Computed values

Ge(111), with one H on each top Ge atom, after replacing 4.8 H per nm² by Cl, 1.25 nm² cell by RPBE//r2SCAN+rVV10 (remark: r2SCAN+rVV10 missed its lab check on level shifts) → vacuum potential energy step change from the unmodified surface, relative to the deep-slab potential 1.30 eV